formula  symmetry  method  result
CsK2TlCl4  P2/m  r2SCAN meta-GGA  theoretical electronic band gap 4.5 eV
BaCd2PtSi  I4mm  optB86b-vdW  formation energy from the elements -0.5 eV atom⁻¹
S4VZr  Cm  rVV10  formation energy from the elements -1.2 eV atom⁻¹
BeCdSSe  P3m1  MS-B86bl  formation energy from the elements -0.6 eV atom⁻¹